Simulation summary

r2SCAN+rVV10 run on MFM capacitor at V = 0 (film: Pca21 Hf₀.₅Zr₀.₅O₂ (001), both electrodes: TiN (111) with N termination), 8 cation planes thick, ordered alloy, rock-salt TiN strained to fit the film, abrupt single-domain model, polarization counted from cubic fluorite, with 1 O added for each outermost cation at its top interface, polarized away from the top interface, at the interface that the polarization points toward (remark: not checked against measurements; an electrode reconstructed; the film reconstructed here) finished: areal number density of film Zr to electrode N contacts = 7.6 per nm², smallest interatomic separation between film-side Zr and electrode-side N = 2.32 Å, average Zr(film)–N(electrode) bond length = 2.65 Å, areal number density of film Zr to electrode Ti contacts = 11.4 per nm², smallest interatomic separation between film-side Zr and electrode-side Ti = 3.12 Å, average Zr(film)–Ti(electrode) bond length = 3.55 Å